B2GP-PLYP-D3(BJ)//ωB97X-D3(BJ) run on gaseous WH4, name: tungsten tetrahydride (remark: the singlet is spin-contaminated, so the true gap is probably about twice this) finished: S–T gap E_singlet − E_triplet (without ZPVE) = 0.42 eV
HSE06 on r2SCAN geometries run on amorphous Ga2O3 (a-Ga2O3), O atom (bonded to 3 Ga; 3.52 Å from the defect) at an O vacancy (charge +2; the missing O was bonded to 2 Ga; nearest metals Ga at 2.4 Å, Ga at 2.7 Å, Ga at 3.0 Å, Ga at 3.3 Å and Ga at 3.5 Å) (remark: such values missed their lab check; a learned potential made the glass) finished: ¹⁷O quadrupolar coupling constant C_Q = 5.95 MHz
RPBE//r2SCAN+rVV10 run on TiN(100) slab, initially bare, with Br surface coverage of 5.6 atoms per square nanometre, removal of one surface atom as TiBr(g), 0.71 nm² surface cell (remark: not checked against measurements; an upper bound) finished: lowest removal energy found among the sites, with any ligands supplied by the surface = 6.42 eV
ωB97M-V//ωB97X-D3(BJ) run on gas-phase dissociative ionization e⁻ + ZrCl4(PMe3) → ZrCl3(PMe3) + Cl⁺ + 2 e⁻ (remark: not checked against measurements) finished: thermodynamic threshold (T = 0 K) = 17.63 eV
HSE06 (partly with r2SCAN force constants) + T-matrix and Boltzmann transport run on zinc-blende AlP (space group F-43m, cubic), yttrium replacing aluminum, charge state 0, 1×10²⁰ defects per cm³ (remark: the same calculation in r2SCAN missed its lab check; from a small supercell, whose images affect the defect strongly) finished: lattice thermal conductivity at 300 K with defect scattering from the mass difference only = 54.4 W m⁻¹ K⁻¹, κ_lat at 300 K with the defect modeled as a pure force-constant perturbation = 51.9 W m⁻¹ K⁻¹
RPBE ΔSCF on r2SCAN+rVV10 geometries run on adsorbate-free Cu(111), C atom (bonded to 2 H, N and C; one of 2 alike) of intact adsorbed ethylenediamine, areal coverage of 1.14 per square nanometer (remark: not checked against measurements; the hole is probably overscreened in this small cell) finished: core-level C 1s binding-energy shift (relative to C bonded to 2 H, N and C in gaseous ethylenediamine, after adding the adsorbate-free surface's work function) = 0.02 eV
r2SCAN with semicore states run on non-crystalline In–Ga–Zn oxide with [In]:[Ga]:[Zn] = 2:1:3, Ga atom (bonded to 5 O at 1.87 to 2.08 Å), pristine structure from quench run 1 (remark: such values missed their lab check; a learned potential made the glass) finished: ⁷¹Ga quadrupole coupling C_Q (eQV_zz/h) = -11.4 MHz
rev-vdW-DF2 run on splitting of chemisorbed SiF2N(CH3)2 into adsorbed SiFN(CH3)2 and a fluorine adatom on Si-terminated TaSi2(10-12) (remark: not checked against measurements) finished: energy of reaction with all species adsorbed separately = 0.55 eV
rev-vdW-DF2 run on atomic O adsorbed on Si-terminated C54-TiSi2(111) (remark: this method missed its lab check) finished: energy of formation from H2O(g) and H2(g) = -1.11 eV
r2SCAN with semicore states run on non-crystalline In–Ga–Zn oxide with [In]:[Ga]:[Zn] = 1:1:2, O atom (bonded to 1 In, 1 Ga and 1 Zn at 1.78 to 2.10 Å), pristine structure from quench run 5 (remark: such values missed their lab check; a learned potential made the glass; the sign means little, as η is near 1) finished: ¹⁷O quadrupolar coupling constant C_Q = 4.11 MHz
B2GP-PLYP-D3(BJ)//ωB97X-D3(BJ) run on the gas-phase ion-pair formation e⁻ + Hf(NH2)2(NMe2) → Hf(NH2)(NMe2)⁺ + NH2⁻ + e⁻ (remark: not checked against measurements) finished: thermodynamic threshold (T = 0 K) = 9.61 eV
HSE06 on r2SCAN geometries run on Ga-doped 3C-SiC (F-43m) with 6.25% of the Si sites substituted (3.0×10²¹ cm⁻³), neutral dopants in a periodic supercell, undoped r2SCAN lattice parameters, without SOC (remark: not checked against measurements) finished: depth of the Fermi level below the VBM = 0.232 eV, EC − EF = 2.365 eV
LDA run on charge-compensated Y-doped tetragonal Hf0.5Zr0.5O2 (P42/nmc) with Y on 12.5% of cation sites and vacancies on 3.12% of O sites, in-plane lattice fixed to the polar phase's (001) plane at -2% biaxial strain, most stable orientation of this phase, one Hf14Zr14Y4O62 special quasirandom structure (remark: not checked against measurements) finished: shortest lattice parameter of the pseudocubic cell = 4.935 Å, intermediate edge length of the pseudocubic cell = 5.091 Å, longest pseudocubic lattice constant = 5.110 Å
HSE06 run on monoclinic HfO2, magnesium replacing hafnium, charge -1, spin 1/2, about C1 symmetry, nucleus: Mg with 6 O at 2.02 to 2.25 Å, part of the defect, 2.17 Å from the atom with the most spin (remark: this charge is never the stable one) finished: magnesium-25 quadrupole coupling constant eQV_zz/h = 4.78 MHz, quadrupolar asymmetry parameter ηQ = 0.14, local spin population from Voronoi analysis = -0.004 electrons, PAW-sphere s spin population of the atom = -0.001 electrons, p-projected spin magnetization within the atom's PAW sphere = -0.001 electrons
PBEsol run on polar orthorhombic (Pca21) HfO2 with V on 6.25% of the cation sites and N on 3.12% of the anion sites, zero pressure, single Hf30V2O62N2 SQS realization, uniform (no nucleation or domain walls) switching via Pbcm with through-plane O displacement past the cations (remark: not checked against measurements) finished: polarization reversal barrier = 148.5 meV per formula unit, energy of the switched state referenced to the as-built state, dopants staying on the same sites = 0.2 meV per formula unit, half the switched polarization along c = 71.2 μC cm⁻²
LDA run on wurtzite Al0.75Sc0.25N containing 8.33 at.% lanthanum relative to total cations, (0001) film, εxx = εyy = +1%, single SQS cell (Al32Sc12La4N48) (remark: not checked against measurements) finished: static dielectric constant in the c-plane, strain-clamped = 11.39, static dielectric constant along c at fixed strain = 16.22
rev-vdW-DF2 on r2SCAN+rVV10 geometries run on amorphous SiBCN with 8 at.% H (Si28B24N54C8H10 model), reaction Si-N + H2O → Si-OH + H-N of one molecule with one Si-N bond, for the bond with the lowest-energy transition state found (remark: barely checked against measurements; the glass is a bond-switching model; this glass's gap and easiest reactions may be those of defects; probably about 0.2 eV too low, to judge by coupled cluster on molecules; the molecule may have easier ways to react) finished: barrier height from the molecule's lowest-energy configuration adjacent to the bond = 0.23 eV
LAK run on Ga9 Lu3 Pd2 (space group Immm, orthorhombic), r²SCAN geometry, a < b < c setting finished: Sharvin conductance per unit area through the (111) plane = 0.217 ×10¹⁵ S/m²
r2SCAN+rVV10 run on porous OSG low-k dielectric (SiCOH) with Si:CH3 = 3:2 (represented by Si27C18O45H54), one NH3 molecule, one cell's bottleneck site, center-to-nearest-atom distance 2.45 Å in the unperturbed glass, closest contact pair H/H at 2.29 Å, evaluated at the saddle point (remark: the glass is a bond-switching model; the top is approximate, as no saddle converged) finished: ω_harm of the guest (highest mode, fixed host) = 3570 cm⁻¹, 2nd highest harmonic frequency from the guest-only partial Hessian = 3550 cm⁻¹, 3rd highest harmonic normal-mode frequency of the gas species with the glass network fixed = 3440 cm⁻¹, 4th highest harmonic vibrational wavenumber of the guest in the rigid glass = 1650 cm⁻¹, 5th highest harmonic vibrational wavenumber of the guest in the rigid glass = 1650 cm⁻¹, 6th highest harmonic vibrational wavenumber of the guest in the rigid glass = 1060 cm⁻¹
scalar-relativistic PBE0 run on free pair of neutral oxygen and titanium atoms, lowest electronic state found, relative to the separated-atom limit (remark: not checked against measurements) finished: interatomic potential at 0.4 Å = 787.0 eV, interatomic potential at 0.45 Å = 581.6 eV, interatomic potential at 0.5 Å = 427.4 eV, interatomic potential at 0.6 Å = 227.1 eV, interatomic potential at 0.7 Å = 121.0 eV, interatomic potential at 0.8 Å = 64.72 eV
rev-vdW-DF2 run on tBuOH adsorbed on bare Mo(110), molecular adsorbate, areal density 0.89 nm⁻² finished: shortest interfacial O-Mo bond, adsorbate O to substrate Mo = 2.36 Å
r2SCAN ΔSCF on r2SCAN+rVV10 geometries run on Si0.5Ge0.5(100), with OH on each dimer's Si and H on its Ge, on alternate sides of the row, Hf atom (in C6H18HfN3; bonded to 3 N, and to O of the surface) of the adsorbed product of the step O-H* + Hf(NMe2)4 → O-Hf(NMe2)3* + HNMe2, coverage 0.82 per nm² (remark: not checked against measurements; one random arrangement of the alloy; the product may have lower forms; less sure for a transition metal in a compound) finished: ΔEb(Hf 4f7/2) with respect to Hf with 4 N nearest neighbors in gaseous Hf[N(CH3)2]4 = -0.45 eV, initial-state part of the Hf 4f7/2 shift (relative to Hf bonded to 4 N in gaseous Hf(NMe2)4) = 0.53 eV, final-state (screening) part of the Hf 4f7/2 shift (relative to Hf bonded to 4 N in gaseous Hf(NMe2)4) = -0.98 eV
CCSD(T)//ωB97X-D3(BJ) run on gas-phase dissociation SiHMe2Cl → SiHMe2 + Cl (remark: not checked against measurements) finished: 0 K bond dissociation energy = 4.92 eV
DD-PBE0 on HSE06 geometries run on anatase TiO2 (space group I41/amd, tetragonal), copper replacing titanium, charge -1, spin 1, about D2d symmetry, nucleus: Cu with 6 O at 1.96 to 1.99 Å, part of the defect and with the most spin (remark: not checked against measurements) finished: ⁶³Cu quadrupole coupling constant CQ = 10.8 MHz
r2SCAN run on non-crystalline In–Ga–Zn oxide with [In]:[Ga]:[Zn] = 2:1:1, 12 O atoms (those within 4 Å of the defect) at an O vacancy holding one H (charge -1; as H on metal; the missing O was bonded to 3 In and 1 Ga; nearest metals In at 1.8 Å, In at 2.4 Å, Ga at 2.6 Å, In at 3.5 Å and In at 3.6 Å) (remark: not checked against measurements; a learned potential made the glass; it may ionize in a larger cell; metals trap two of the electrons, and in HSE06 such forms are almost never as stable as charge +1; includes a lasting rearrangement of the glass; without the cell's charged background, about 0.2 eV higher per unit of positive charge) finished: mean initial-state ΔEB(O 1s) relative to the same atoms with no defect = -0.24 eV
r2SCAN run on amorphous InGaZnO4, O atom (bonded to 2 In, 1 Ga and 1 Zn; 3.81 Å from the defect) at interstitial H (charge -1; as H on metal; nearest metals Zn at 1.6 Å, Ga at 1.8 Å, Ga at 2.7 Å, In at 3.1 Å and Ga at 3.3 Å) (remark: such values missed their lab check; a learned potential made the glass; usually not the lowest form at this charge) finished: ¹⁷O quadrupolar coupling constant C_Q = -3.38 MHz, ηQ = 0.63
ωB97M-V//r2SCAN+rVV10 run on clean InP(001)-2×4 with mixed dimers, reaction GaCl(g) → GaCl* (adsorption of a growth species), 2.77 nm² cell (remark: not checked against measurements; a bond of the slab itself opens) finished: adsorbate binding energy Eb (negative if bound) = -1.17 eV
PBE0-D3(BJ)//ωB97X-D3(BJ) run on the gas-phase reaction HCl + cyclo[OSiH2OSiH2] → HOSiH2OSiH2Cl, second reactant: a molecular model of a siloxane ring of two Si; surface modeled: silica (remark: not checked against measurements; part of the path wasn't followed, so the barrier may be higher) finished: activation enthalpy at 298 K relative to the separated reactants on the singlet surface = 24.5 kJ mol⁻¹
harmonic transition-state theory on optB88-vdW//rev-vdW-DF2 run on reaction AlCpI* → Al(Cp)* + I* on Al/Ni-terminated NiAl(110) (remark: the same calculation in rev-vdW-DF2 missed its lab check on barriers; no saddle was found on the path) finished: lg(k_fwd/s⁻¹) at 200 °C = 13.0, lg(k_fwd/s⁻¹) at 300 °C = 13.0, lg(k_fwd/s⁻¹) at 400 °C = 13.1, log10 of the backward rate constant in site⁻¹ s⁻¹ at 300 °C and unit coverages = 9.7
r2SCAN+rVV10 run on a-C:H network whose H atomic fraction is 36% (represented by C96H54), reaction C=C + H2O → C(OH)-CH of one molecule with one C=C bond, at one 1.35 Å bond picked for a low transition state, with the attacked C bonded to 3 C, and the double bond's other C to 3 C at angles of 109° and 115° to the bond (remark: not checked against measurements; the glass is a bond-switching model) finished: insertion energy of the intact molecule from the gas phase to a site beside the bond in the empty glass = -0.23 eV
a collision-limit estimate on PBE0-D3(BJ) run on gas-phase reaction Rh(hfac)(chd) → Rh(hfac) + chd, chd: 1,3-cyclohexadiene, hfac: hexafluoroacetylacetonato (remark: not checked against measurements; a ground state's spin is unsure) finished: log₁₀ of the upper-bound high-pressure-limit rate coefficient in s⁻¹ at 200 °C = -13.5, log₁₀ of the upper-bound high-pressure-limit rate coefficient in s⁻¹ at 300 °C = -7.5, log₁₀ of the upper-bound high-pressure-limit rate coefficient in s⁻¹ at 400 °C = -3.2
r2SCAN run on alpha-MoSi2 (space group I4/mmm, tetragonal) (remark: not checked against measurements) finished: dimensionless electron–phonon coupling λel-ph = 0.0888, λtr (∥ a) = 0.0868, transport EPC constant λtr (c axis) = 0.0833, Allen-Dynes logarithmic average phonon frequency = 31.4 meV